compound; space group; functional; result
hexagonal Pd15Pt; P-6m2; r2SCAN; "density 12.39 g/cm³; mean distance to the nearest neighbour 2.739 Å; lattice constant a 5.486 Å; lattice constant c 9.211 Å; mean distance from the Pd site to its 12 nearest neighbours 2.769 Å"
trigonal ZrSi5CGe5; P3m1; r2SCAN; volume 20 Å³/atom